Simulation summary

* triclinic Mg₇AuC₁₂ [P1, no. 1], close dopant pair: DFT-r2SCAN pair interaction energy (negative = attractive) -0.608 eV
* monoclinic Nb₅CuO₆ [Cm, no. 8], close dopant pair: PET-MAD-S 1.6 (machine-learned potential) pair interaction energy (negative = attractive) 0.488 eV
* trigonal Pd₈Te₇Cl [P-3m1, no. 164], distant dopant pair: MS0 (remark: doubtful: it includes the strain energy of another functional's geometry) pair interaction energy (negative = attractive) 0.231 eV
* monoclinic Nb₂Mo₁₆C₉ [Cm, no. 8], distant dopant pair: DFT-HSE06 (remark: doubtful: it includes the strain energy of another functional's geometry) pair interaction energy (negative = attractive) 0.007 eV
* Rh6Sn6SbS5 [P-1], middle pair: r²SCAN+rVV10 (remark: doubtful) pair interaction energy (negative = attractive) 0.178 eV
* triclinic Hg₇BiO₈ [P1, no. 1], middle pair: HSE06+D3(BJ) (remark: doubtful: it includes the strain energy of another functional's geometry) pair interaction energy (negative = attractive) -1.265 eV
* orthorhombic Zr₁₀Ti₂PdIn₃ [Pmm2, no. 25], close dopant pair: r²SCAN+SOC (remark: doubtful: it includes the strain energy of another functional's geometry) pair interaction energy (negative = attractive) -0.072 eV
* Pd7AuIn4 [Cm], close pair: MACE-MPA-0 (machine-learned potential) pair interaction energy (negative = attractive) 0.103 eV